{"compound": "TaNi8Rh6", "space_group": "P-1", "method": "DFT (r2SCAN)", "formation energy from the elements [eV/atom]": -0.1}
{"compound": "CsSrBr2Cl", "space_group": "P4/mmm, no. 123", "method": "r2SCAN+rVV10", "average volume per atom [Å^3/atom]": 39}
{"compound": "La3PtSn3", "space_group": "C2/m, no. 12", "method": "DFT (r2SCAN)", "magnetization [T]": 0.045, "spin polarization at the Fermi level [%]": -45}
{"compound": "CaLaPt2Ga2", "space_group": "P-3m1, no. 164", "method": "DFT (r2SCAN)", "La quadrupolar coupling magnitude [MHz]": 45.7, "highest ν_NQR(La) [MHz]": 9.80, "electric field gradient Vzz at Ga [×10²¹ V/m²]": 15.9, "(Vxx − Vyy)/Vzz at the Ga site": 0.00, "Ga quadrupolar coupling magnitude [MHz]": 65.6, "highest ν_NQR(Ga) [MHz]": 32.8}
{"compound": "tetragonal silver monoxide", "method": "hybrid DFT (HSE06)", "calculated min. direct gap [eV]": 1.13, "calculated Eg (with SOC) [eV]": 0.93, "experiment": "AgO (monoclinic, P21/c): band gap 0.7 eV"}
{"compound": "C20H26CuN4O8", "space_group": "P-1", "method": "r2SCAN+rVV10", "electric field gradient Vzz at Cu [×10²¹ V/m²]": 4.37, "(Vxx − Vyy)/Vzz at the Cu site": 0.77, "Cu quadrupolar coupling magnitude [MHz]": 23.2, "highest ν_NQR(Cu) [MHz]": 12.7}
{"compound": "ZnCoGeO4", "space_group": "P4122, no. 91", "method": "r2SCAN+U", "electric field gradient Vzz at Zn [×10²¹ V/m²]": -2.44, "(Vxx − Vyy)/Vzz at the Zn site": 0.76, "Zn quadrupolar coupling magnitude [MHz]": 7.21, "highest ν_NQR(Zn) [MHz]": 1.98, "electric field gradient Vzz at Co [×10²¹ V/m²]": -2.00, "(Vxx − Vyy)/Vzz at the Co site": 0.76}
{"compound": "SrIr3Zn2", "space_group": "P6/mmm, no. 191", "method": "DFT (r2SCAN)", "imaginary part of the dielectric constant due to interband transitions at 0.5 eV": 37, "imaginary part of the dielectric constant due to interband transitions at 0.75 eV": 45, "imaginary part of the dielectric constant due to interband transitions at 1 eV": 59, "imaginary part of the dielectric constant due to interband transitions at 1.25 eV": 58, "imaginary part of the dielectric constant due to interband transitions at 1.5 eV": 34, "imaginary part of the dielectric constant due to interband transitions at 2 eV": 26}